First-principles data

r²SCAN gives ordered Mg0.5Hg0.5O in R-3m, no. 166 a static dielectric constant of 8.2.
GGA-PBEsol gives ordered ZnS0.8Se0.2 in Imm2, no. 44 a static dielectric constant of 9.3.
r²SCAN predicts that Pt4I3Br5 in P1 has a static dielectric constant of 7.1.
N12 predicts that potassium indium oxide (KInO2) in P63/mmc, no. 194 ((11-20) biaxial strain, ε = +2%) has a static dielectric constant of 11.3.
GGA-PBEsol gives LiMgH3 in R3c (+2.25% shear strain between [11-20] and [1-100]) a static dielectric constant of 10.7.
GGA-PBEsol predicts that Na2LaScSeS3 in Pm, no. 6 ((010) biaxial strain, ε = +1%) has a static dielectric constant of 18.8.
r²SCAN gives magnesium zinc selenide (MgZn2Se3) in Cmc21, no. 36 (in the unit cell of MgZn2S3) a static dielectric constant of 7.3.
r²SCAN gives MgSnN2 (magnesium tin nitride) in Pna21, no. 33 a static dielectric constant of 9.5.
r²SCAN+D3(BJ) predicts that rubidium cesium calcium hydride (RbCsCaH4) in I4mm, no. 107 has a static dielectric constant of 8.1.
GGA-PBEsol predicts that Nb2O5 (diniobium pentoxide) in C2/m, no. 12 (uniaxial strain ∥ [001]: +3%) has a static dielectric constant of 28.6. Experimentally, unstrained Nb2O5 (amorphous) has a static permittivity of 40.
GGA-PBEsol gives LuOH in R-3m, no. 166 a static dielectric constant of 15.0.
LDA gives CaSnSeO6 in P312, no. 149 a static dielectric constant of 10.3.
GGA-PBEsol predicts that yttrium gallium aluminum nitride (YGaAl3N5) in Imm2, no. 44 (in the unit cell of InGaAl3N5) has a static dielectric constant of 10.3.
GGA-PBEsol gives monoclinic indium orthotantalate ([100]–[010] shear strain: +4.5%) a static dielectric constant of 18.1.
r²SCAN gives rubidium magnesium antimonide (RbMgSb) in P4/nmm, no. 129 (1 GPa) a static dielectric constant of 10.3.
r²SCAN+D4 predicts that CsRb2SbF6 in R3, no. 146 has a static dielectric constant of 7.9.